Al$_{2}$GaSc$_{2}$N$_{5}$ (No. 44), neutral N interstitial ($\mathrm{N_{i}}$), 50-atom host supercell, chemical potentials taken from the elemental phases
functional: DFT-PBEsol
energy of formation: 1.88 eV

Y$_{6}$Se$_{2}$S$_{3}$ (No. 2), neutral Y-site vacancy (VY) (next to 3 S and 3 Se), 33-atom host supercell, chemical potentials taken from the elemental phases
functional: DFT-r2SCAN
energy of formation: 1.40 eV

AuCu3-type Pd$_{3}$Y, neutral Pd-site vacancy (VPd), palladium-rich, 32 atoms/cell
functional: DFT-r2SCAN
energy of formation: 1.63 eV

Ta$_{2}$YN$_{4}$ (No. 63), neutral Y-site vacancy (VY), 42-atom host supercell, chemical potentials taken from the elemental phases
functional: DFT-r2SCAN
energy of formation: 4.31 eV

AuRhHf$_{4}$ (No. 123), neutral Rh-site vacancy (VRh), 24-atom host supercell, chemical potentials taken from the elemental phases
functional: DFT-PBEsol
energy of formation: 2.48 eV

GaBAs$_{2}$ (No. 42), neutral Ga-on-B antisite defect (GaB) (site 1 of 2), 32-atom host supercell, chemical potentials taken from the elemental phases
functional: PBEsol+D3(BJ)
remark: doubtful: it includes the strain energy of another functional's geometry
energy of formation: -0.65 eV

GaPt$_{9}$Hf$_{2}$ (No. 123), neutral Pt-site vacancy (VPt) (site 2 of 4), 24-atom host supercell, chemical potentials taken from the elemental phases
functional: MACE-MPA-0 (machine-learned potential)
energy of formation: 2.04 eV

Zn$_{3}$MgS$_{2}$Te$_{2}$ (No. 6), neutral Mg-on-Zn antisite defect (MgZn) (site 1 of 3), 32-atom host supercell, chemical potentials taken from the elemental phases
functional: DFT-HSE06
remark: doubtful: it includes the strain energy of another functional's geometry
energy of formation: -0.83 eV